Computed values

compound & space group & system & method & ∫(ρ↑ − ρ↓) dV over the atom's Voronoi cell [electrons] \\
\hline
GaInO$_4$Zn & P2/m, monoclinic & gold atom occupying a gallium lattice site (AuGa), Ga and Zn ordered in rows, charge +1, spin 1/2, about Cs symmetry, nucleus: Zn with 4 O at 1.95 to 2.00 Å, 2.0 Å from the atom with the most spin, mean of 2 alike & DD-PBE0 on HSE06 geometries & 0.010 \\